First-principles data

Compound  Symmetry  Case  Theory  Remark  Result
Mg_Ga point defect close to the interface of amorphous Al2O3 on amorphous InGaZnO4  -  site in the amorphous InGaZnO4 film, 0.2 Å off interface 2, CN = 5 (O)  HSE06  one site in one model; involves a charge at which the stack's own anions bond to each other; this method missed its lab check  disproportionation energy U_eff for 2 D^q → D^(q+1) + D^(q−1), q = 0 -0.27 eV
first transition state in the aqueous cleavage of the Si-Sb bond of SiH2(OH)-SbH2 (a cluster model of antimony-doped silicon) by water (helped by H3PO4)  -  3 further explicit waters, etchant at 1 mol/L, direct path with no adduct; at this point: Si-O forms, Si-Sb breaks and H transfer  ωB97M-V/SMD//B3LYP-D4  -  Wiberg bond order between the central Si and the leaving Sb 0.44; IAO atomic charge at the Si centre 1.20 e; partial charge on the leaving antimony from intrinsic atomic orbital analysis -0.34 e; WBI(Si–O, forming) 0.57
AlF3  -  lattice F atom given an initial recoil energy, α-AlF3 structure, struck atom bonded to 2 Al, 176-atom cell, T = 0 K, recoil about 3° off [-1010] and 78° off the nearest bond vector, passing 0.2 Å from the F atom 3.4 Å ahead, one 20.6 eV recoil run  HSE06 on r2SCAN geometries  not checked against measurements  maximum potential energy along the trajectory relative to the perfect crystal 14.38 eV
one Ne atom on free-standing monolayer 1H-MoS2 with a hole of one ring (three Mo and three S columns)  -  -  HSE06-D3(BJ) on r2SCAN+rVV10 geometries  r2SCAN+rVV10 missed its lab check on the few such cases measured; the empty sheet may be in a higher spin state  adsorption energy at the physisorption minimum (negative for binding) -0.077 eV
HfO2  Pca21  C on O's site, on the O site with 4 Hf neighbours at a mean 2.18 Å, net spin 0 μB at charge +2 and 1 μB at charge +1, in a metastable form at charge +1  HISS  it has rearranged away from the named sites  ΔQ in the one-dimensional configuration coordinate diagram (+2/+1) 3.57 amu^½ Å; largest shift in atomic position between the relaxed +2 and +1 charge states 0.17 angstrom
amorphous InGaZnO_x (In/Ga/Zn molar ratio 4/1/1)  -  In atom (neighbours O at 2.07, 2.08, 2.16, 2.18, 2.51 and 2.60 Å; nearest metal Zn at 3.01 Å; 6.13 Å from the defect) at an O vacancy holding one H (charge 0; as H on metal; the missing O was bonded to 3 In; nearest metals In at 1.9 Å, In at 2.3 Å, In at 2.8 Å, In at 3.1 Å and Ga at 3.1 Å)  HSE06 on r2SCAN geometries  a learned potential made the glass; the structure isn't a minimum in HSE06; this form is never the stable one in HSE06  s-orbital spin population in the atom's PAW sphere 0.003 electrons; n_p↑ − n_p↓ within the atomic PAW sphere 0.001 electrons; d-projected spin population within the atomic PAW sphere 0.000 electrons
surface reaction ZrF4* + SiH3* → ZrF3* + SiH3F* on an Si-terminated (021) slab of ZrSi2 (axes c < a < b)  -  -  r2SCAN+rVV10//rev-vdW-DF2  this method puts whole depositions too far uphill  energy change of the surface reaction, each species adsorbed on its own 0.97 eV
bare Co(0001) surface  -  Si atom (in C5H16NSi2; bonded to N and 2 C, and to Co of the surface) of reacted SiMe3(NHSiMe3) (split into C5H16NSi2 (on Co) and CH3 (on Co)), surface concentration Γ = 0.68 nm⁻²  r2SCAN ΔSCF on r2SCAN+rVV10 geometries  its lab check passed, but had no case like this; other products may be lower  Si 2p3/2 core-level binding energy (CLBE, Fermi-level reference, aligned to one measured peak) 99.80 eV
(OH + H)/Ge(100)-(2×1) (one pair per dimer, all OH on one side of the row)  -  surface O atom (bonded to H and Ge, and to Al of the adsorbate; level with the adsorbate-free surface's top heavy atom) beside the adsorbed product of the step O-H* + AlCl3 → O-AlCl2* + HCl, surface concentration Γ = 0.78 nm⁻²  r2SCAN ΔSCF on r2SCAN+rVV10 geometries  its lab check passed, but had no case like this; the product may have lower forms  binding energy E_b of the oxygen 1s level with respect to the vacuum level of the surface without adsorbates (calibrated to one measured line) 537.63 eV
pre-reaction complex for the gas-phase abstraction reaction NbF5 + GeH3 → NbF4 + GeH3F  -  doublet state  PW6B95-D3(BJ)//ωB97X-D3(BJ)  not checked against measurements  relative enthalpy ΔH at 298 K (isolated reactants taken as zero) -20.0 kJ mol⁻¹
hydroxylated wurtzite ZnO(0001) facet with bridging OH groups at a density of 5.6 per square nanometre  -  reaction O-H* + O-ZnCl* → (O)2Zn* + HCl (later ligand exchange; following O-H* + ZnCl2 → O-ZnCl* + HCl; the grafted Zn is bonded to one O and one OH of the surface), 1.08 nm² surface cell  HSE06-D3(BJ)//r2SCAN+rVV10  the polar slab has an unscreened field; the saddle may be that of another motion  theoretical thin-slab band gap including surface states at the transition state 2.66 eV
dehydroxylated α-quartz SiO2(0001) with siloxane bridges  -  etch step (*O)2SiF2 + HF(g) → (*O)SiF3 + *OH (HF breaking the Si-O back bond; once the site has reacted with 2 HF), 1.44 nm² supercell  transition-state theory on rev-vdW-DF2//r2SCAN+rVV10  r2SCAN+rVV10 missed its lab check on barriers  log10 of the reaction rate per free site in s⁻¹ from the gas phase at 1 Torr and 25 °C -7.2; log10 of the reaction rate per free site in s⁻¹ from the gas phase at 1 Torr and 250 °C -3.4; log10 of the reaction rate per free site in s⁻¹ from the gas phase at 1 Torr and 600 °C -1.3; decadic logarithm of the barrier-crossing rate constant in s⁻¹ from the adsorbed state at 25 °C -1.3; decadic logarithm of the barrier-crossing rate constant in s⁻¹ from the adsorbed state at 250 °C 3.8
ZnInGaO4  No. 160  point defect Fe_{In}, ordered model, q = +1, spin moment 4 μ_B, without phonon-carrier scattering, n_def = 1×10²⁰ cm⁻³  PBEsol (partly with r2SCAN force constants) + T-matrix and Boltzmann transport  the same calculation in r2SCAN missed its lab check on dopants that give free carriers; the defect's scattering is probably a little low; leaves out scattering by the defect's spin or reorientation; the change in the bonds probably reaches beyond the atoms calculated; the real, disordered material conducts heat much less well  phonon thermal conductivity normal to the c-axis at 300 K 19.1 W/(m·K); phonon thermal conductivity parallel to the c-axis at T = 300 K 13.5 W/(m·K)
amorphous InGaZnO_x (In/Ga/Zn molar ratio 2/1/3)  -  In atom (bonded to 6 O; 3.55 Å from the defect) at an O vacancy (charge +2; the missing O was bonded to 1 Ga and 3 Zn; nearest metals Zn at 2.2 Å, Ga at 2.2 Å, Zn at 2.2 Å, Zn at 2.6 Å and Ga at 3.2 Å)  HSE06 on r2SCAN geometries  such values missed their lab check, which had only other elements; a learned potential made the glass; includes a lasting rearrangement of the glass  indium-115 quadrupolar coupling C_Q 207 MHz
interstitial P in the Pt(111) subsurface  -  most stable subsurface site at depths of 2.15 to 4.3 Å, 2.1 P per nm²  rev-vdW-DF2  a whole plane shifted sideways, so it may depend on the slab's size  max. host atom displacement 1.39 angstrom; deformation energy E_def of the host lattice 2.72 eV
ZnTe (F-43m) with 6.25% of the Te atoms replaced by Sb (1.1×10²¹ cm⁻³)  -  periodic impurities in the neutral charge state, lattice vectors from r2SCAN+rVV10 before doping  r2SCAN  not checked against measurements  ⟨Δa/a⟩ expected on full cell relaxation -0.077 %; linear lattice strain per unit dopant concentration -0.69 Å3; theoretical shift in band-gap energy when only the dopants' lattice strain is included 0.012 eV
amorphous In-Ga oxide (In:Ga = 1:1)  -  O atom (bonded to 3 Ga at 1.84 to 2.27 Å), defect-free, quenched sample 7  r2SCAN with semicore states  such values missed their lab check; a learned potential made the glass  ¹⁷O quadrupolar coupling constant C_Q 4.52 MHz
Ru(chd)(CO)3 adsorbed on Ru(10-15) precovered with 1.2 chd per nm²  -  1.69 nm² cell, chd: 1,3-cyclohexadiene  rev-vdW-DF2  an adsorbed state may be short-lived  adsorbate net charge from Bader charge analysis -1.17 e; adsorption-induced work function shift Δφ -0.11 eV; highest-frequency harmonic mode of the adsorbate 3065 cm^-1
Nb2N  No. 162  vacancy-mediated migration of Ga, Nb-site species + V_Nb pair, chemical-potential range cut off by elemental precipitation or spontaneous vacancies, stability against other compounds not imposed  optB86b-vdW on r2SCAN geometries  the same calculation in r2SCAN missed its lab check; diffusion in real samples may be far faster  activation energy for diffusion including vacancy formation in the niobium-rich limit 5.80 eV; activation energy for diffusion including vacancy formation in the nitrogen-rich limit 4.23 eV
Si vacancy near the interface of a pseudomorphic Ge layer grown on Si(001)  -  7.5 Å on the Si side of interface 1, site bonded to 4 Si atoms  HSE06  one site in one model; one charge is only metastable; this method missed its lab check  unrelaxed charge transition level (0 → -1, initial-state geometry) with respect to the valence band top of Ge 0.00 eV; lattice relaxation energy following the vertical 0 → -1 transition 0.22 eV; unrelaxed charge transition level (-1 → 0, initial-state geometry) with respect to the valence band top of Ge -0.37 eV; lattice relaxation energy following the vertical -1 → 0 transition 0.15 eV; ΔQ = (Σ m_i ΔR_i²)^½ between charge states 0 and -1 3.6 amu^½ Å
amorphous gallium-zinc oxide (1:2 Ga:Zn)  -  O atom (bonded to 1 Ga and 3 Zn; to 1 Ga and 2 Zn without the defect; 3.78 Å from the defect) at an O vacancy (charge 0; the missing O was bonded to 4 Zn; nearest metals Zn at 1.7 Å, Zn at 1.8 Å, Zn at 2.0 Å, Zn at 3.1 Å and Zn at 3.3 Å)  r2SCAN  such values missed their lab check; a learned potential made the glass  ¹⁷O quadrupolar coupling constant C_Q 3.28 MHz; electric field gradient asymmetry parameter 0.65
amorphous In-Zn oxide (In:Zn = 1:2)  -  In atom (bonded to 6 O; 3.85 Å from the defect) at an O vacancy with two H 4.3 Å away (charge 0; as two H on metals; the missing O was bonded to 4 In; the metals nearest to the vacant site are In at 2.2 Å, In at 2.7 Å, In at 2.7 Å, In at 2.9 Å and Zn at 3.0 Å)  LAK on r2SCAN geometries  such values missed their lab check, which had only other elements; a learned potential made the glass; includes a lasting rearrangement of the glass  indium-115 quadrupolar coupling C_Q 199 MHz
zinc-blende GaAs  No. 216  Cu_{Ga}-S_{As} pair, most favourable atomic arrangement for each defect charge  HSE06  -  relaxation volume for q = -1, E_F at the VBM -9.7 Å3; trace of the relaxation volume tensor for q = -1, E_F at the CBM -28.5 Å3; change in formation energy per unit tensile biaxial strain in the (001) plane for charge state -1 with the Fermi level at the valence band maximum 50 meV/%; lowest slope of formation energy vs. tensile strain among defect orientations, uniaxial stress along [110], charge -1, Fermi level at the valence band maximum 24 meV/%; max. dE_f/dε over orientations (uniaxial stress ∥ [110], tensile ε > 0, q = -1, E_F = E_VBM) 26 meV/%
β-Si3N4(0001) with NH2 at 6.0 × 10¹⁴ cm⁻² and NH at 6.0 × 10¹⁴ cm⁻²  -  reaction N-GaMe2* + N2H4 → N-GaMe(NHNH2)* + CH4 (co-reactant's ligand exchange; following N-H* + GaMe3 → N-GaMe2* + CH4; the grafted Ga is bonded to one N and one NH2 of the surface), 1.50 nm² surface cell  transition-state theory on HSE06-D3(BJ)//r2SCAN+rVV10 with a ωB97M-V cluster correction  r2SCAN+rVV10 missed its lab check on barriers  decadic logarithm of the unimolecular rate constant (s⁻¹) for reaction of the adsorbed complex at 100 °C -7.9; decadic logarithm of the unimolecular rate constant (s⁻¹) for reaction of the adsorbed complex at 200 °C -3.5; decadic logarithm of the unimolecular rate constant (s⁻¹) for reaction of the adsorbed complex at 300 °C -0.5; decadic logarithm of the unimolecular rate constant (s⁻¹) for reaction of the adsorbed complex at 400 °C 1.5
polar Pca2₁ phase of Hf0.5Zr0.5O2 with 6.25 cat.% Sn  -  epitaxial constraint: polar phase (111), biaxial strain 0%, orientation of lowest energy for this phase, 1 SQS, Hf15Zr15Sn2O64  PBEsol  not checked against measurements  ΔE relative to the polar Pca2_1 film 0.0 meV per formula unit
HfZrO4  Pc  La on Zr's site next to Sr on Hf's site, polar orthorhombic phase, Hf and Zr in alternate (001) planes, charge 0, spin 1/2, about C1 symmetry, nucleus: Zr with 8 O at 2.03 to 2.59 Å, 2.2 Å from the atom with the most spin  PBEsol on HSE06 geometries  the defect's images may have set the spin's place; the isotropic part is numerically unsure by about 3 MHz; the isotropic part lacks core polarization  isotropic ⁹¹Zr HFCC 9.43 MHz
V_N + 2H defect close to the Al2O3/GaN(0001) interface  -  6.2 Å into the GaN from its (000-1) nitrogen-face interface with Al2O3 (interface 2)  HSE06  one site in one model; not checked against measurements  energy released on binding 2 free H atoms at constant charge +2 3.82 eV; energy released on binding 2 free H atoms at constant charge +1 4.18 eV; energy released on binding 2 free H atoms at constant charge 0 3.84 eV; energy released on binding 2 free H atoms at constant charge -1 3.90 eV; binding energy relative to 2 free H atoms (positive if bound), Fermi level at mid-gap of GaN 4.18 eV; energy to remove 2 H atoms to the free-atom limit, Fermi level at the bottom of the GaN conduction band 3.90 eV
cubic GaP  -  point defect P_{i}, charge 0, Cs symmetry, atom: the defect's P, with 1 P and 1 Ga as neighbours  r2SCAN  -  highest local vibrational mode (LVM) frequency with only this atom allowed to move 436 cm^-1; Einstein wavenumber along the intermediate principal axis (all other atoms fixed) 302 cm^-1; single-atom vibrational frequency in the softest direction with all other atoms frozen 127 cm^-1
ferroelectric Pca2_1 ZrO2(111) film sandwiched between Ru(0001) electrodes under short-circuit conditions  -  6 cation planes thick, hcp Ru strained to fit the film, abrupt single-domain model, polarization counted from cubic fluorite, with 1/2 O added and 1/2 H added for each outermost cation at its top interface, at the top electrode  RPBE on r2SCAN+rVV10 geometries  the same calculation in r2SCAN+rVV10 missed its lab check; includes any change in the interface's bonding  Δφ_Bn on switching P from pointing toward the electrode to pointing away from it -0.32 eV
rutile TiO2 with 3 B substituting for Ti and 1 B interstitial per 12 formula units  -  lowest-energy arrangement identified, unstressed, P1, a ≤ b in the ideal rutile setting, single-domain constant-strain response at 0 K  r2SCAN+rVV10 with PBEsol's Born charges and ε∞  this method missed its lab check; the rutile cell is partly reconstructed; the rutile cell can't hold a distortion that may lower it; the cell is polar, so this may be a frozen ferroelectric's response; undoped rutile TiO2 comes out much too soft  dielectric constant along a between fields of ±1 MV/cm 51.3; a-axis polarisation induced by a field of 1 MV/cm in the less polarisable sense 4.21 μC cm⁻²; energy storage density (ESD) at 1 MV/cm in the stiffer of the ±a directions 2.07 J/cm³; a-axis polarisation induced by a field of 1 MV/cm in the more polarisable sense 4.70 μC cm⁻²; energy storage density (ESD) at 1 MV/cm in the softer of the ±a directions 2.40 J/cm³
loss of one H atom from adsorbed N2H4 to the Mo(110) surface, leaving NH2NH* and H*, at a CO precoverage of 12.5 per nm²  -  1.12 nm² surface supercell  RPBE//rev-vdW-DF2  -  reverse E_a relative to isolated adsorbed products 1.67 eV; transition-state destabilisation relative to the clean surface, both energies referenced to the gas (positive = less stable) 1.76 eV
Ir(acac)3 adsorbed on Ir(211) precovered with 5.5 O per nm²  -  1.82 nm² cell, acac: acetylacetonate  rev-vdW-DF2  this method missed its lab check on clean surfaces; the layer rearranges into a higher form than its reference, and a lower one may exist; the search may have missed a lower arrangement of the layer  adsorption energy E_ads (negative = bound) -2.08 eV; ΔE_ads relative to the clean surface (positive = weaker adsorption) 1.15 eV